- In-Ga-Zn oxide (amorphous, 1:3:2 metal atomic ratio), Zn atom (neighbours O at 1.90, 2.09, 2.11 and 2.43 Å; H at 1.67 Å; nearest metal In at 2.94 Å; 1.67 Å from the defect) at an O vacancy holding one H (charge -1; as H on metal; the missing O was bonded to 1 In and 2 Ga; nearest metals Ga at 1.5 Å, Ga at 1.7 Å, In at 2.7 Å, Zn at 3.1 Å and In at 3.5 Å): r²SCAN (remark: not checked against measurements; a learned potential made the glass; metals trap two of the electrons, and in HSE06 such forms are almost never as stable as charge +1; without the cell's charged background, about 0.2 eV higher per unit of positive charge; with the core hole its sign may differ) initial-state Zn 1s core-level shift (CLS) from the mean Zn binding energy in the defect-free film 0.49 eV, initial-state chemical shift of the Zn 1s XPS binding energy from the same atom's defect-free value -0.02 eV